Simulation summary

hexagonal InHf4N3 (space group P63/mmc), neutral antisite indium on the hafnium sublattice (In_Hf) (6-fold site), supercell size: 48 atoms, reference: pure elements by r2SCAN meta-GGA (remark: doubtful) => formation enthalpy 5.21 eV
rhombohedral V4C3(11-20) slab (space group R-3m), thickness t = 4.3 Å by N12 => mean density of states in a window of roughly ±0.2 eV centred on E_F 0.765 states/eV per atom
cubic Pt3NaO4 (space group Pm-3n), oxygen-site phosphorus (P_O), 1/16 substitution by r2SCAN+D3(BJ)-ATM => energy of substitution 2.27 eV
hexagonal RuTiP(10-10) slab (space group P-62m), thickness t = 10.7 Å by r2SCAN+SOC => mean density of states in a window of roughly ±0.2 eV centred on E_F 0.701 states/eV per atom